DFT results

compound, system, functional, remark, result
wurtzite GaN, "gallium vacancy complexed with a germanium-on-gallium substitution, charge 0, spin 1, about C1 symmetry, nucleus: Ga with 4 N at 1.93 to 1.96 Å, 3.33 Å from the atom with the most spin", HSE06 hybrid DFT, the isotropic part lacks core polarization, gallium-69 contact hyperfine constant -49.4 MHz; axial hyperfine coupling constant b of ⁶⁹Ga (with A∥ = a + 2b) 0.59 MHz
amorphous phase of In-Ga-Zn-O with 1:3:6 cation stoichiometry, "Zn atom (bonded to 5 O; 3.97 Å from the defect) at an O vacancy holding two H (charge +2; as one H on metal and a hydroxyl; the missing O was bonded to 1 Ga and 3 Zn; nearest metals Ga at 1.7 Å, Zn at 2.0 Å, Zn at 2.1 Å, Zn at 2.4 Å and Ga at 3.3 Å)", LAK on r2SCAN geometries, such values missed their lab check; a learned potential made the glass; includes a lasting rearrangement of the glass, ⁶⁷Zn quadrupole coupling C_Q (eQV_zz/h) 29.3 MHz
clean (2 × 1) Si(001) surface, "band of the bend of SiH bonded to three Si (2 modes per cell) at the reacting site after the step SnH4(g) → SnH3* + H* (at the two atoms of one dimer (bare Si and bare Si)), 2.4 nm² cell", DFT (PBEsol), not checked against measurements; the product may have lower forms, IIR per cell (E ⊥ surface) 1.6 km/mol
clean Ru(0001), "reaction WCl5 → WCl4* + Cl* (dissociative adsorption), 1.01 nm² cell", r2SCAN+rVV10, not checked against measurements; other bonds change too, "reaction energy ΔE, separated reactants → product -6.01 eV"
"TiN(111) surface with a full O monolayer at bulk-continuation N sites, one in three O present as O-H", "reaction O-H* + Ru(tmm)(CO)3 → O-Ru(CO)3(tmm·H)* (Ru(tmm)(CO)3 = tricarbonyl(trimethylenemethane)ruthenium), 0.93 nm² cell", rev-vdW-DF2//r2SCAN+rVV10, not checked against measurements, "final-state energy with products adsorbed, relative to reactants at infinite separation -0.47 eV"
the reaction cyclo[CH(CH2CH3)CH2CH2CH2CH2]* → cyclo[C(CH2CH3)CH2CH2CH2CH2]* + H* on Rh(211), -, harmonic transition-state theory on rev-vdW-DF2, this method missed its lab check on barriers, log10 of the forward rate coefficient in s⁻¹ at 200 °C 8.4; log10 of the forward rate coefficient in s⁻¹ at 300 °C 9.1; log10 of the forward rate coefficient in s⁻¹ at 400 °C 9.5; log10 of the reverse reaction rate per site in s⁻¹ at unit coverages and 300 °C 6.0; log10 of the probability of reaction per surface impingement from the gas at 300 °C -0.1
gas-phase dissociative ionization e⁻ + YH(OEt)2 → YH(OEt)⁺ + OEt + 2 e⁻, -, ωB97M-V//ωB97X-D3(BJ), not checked against measurements; a structure keeps a stray imaginary mode, thermochemical threshold at 0 K 10.54 eV
an isolated pair of neutral Si and Pd atoms, "lowest electronic state found, relative to the separate atoms", scalar-relativistic ωB97M-V, not checked against measurements, pair potential V(r) at r = 1.1 Å 59.71 eV; pair potential V(r) at r = 1.2 Å 35.94 eV; pair potential V(r) at r = 1.3 Å 21.35 eV; pair potential V(r) at r = 1.4 Å 12.04 eV; pair potential V(r) at r = 1.5 Å 6.115 eV; pair potential V(r) at r = 1.6 Å 2.358 eV